Computed values

DFT (r2SCAN) gives Ge at the Si position in beta-Si3N4 [P63/m, #176] (charge 0, atom: N with 2 Si at 1.72 Å and 1 Ge at 1.82 Å, 1.8 Å from the defect) a QTAIM atomic charge of N in the ground state of -2.10 e and a shift in the QTAIM atomic charge of N from its value in the defect-free crystal of 0.23 e.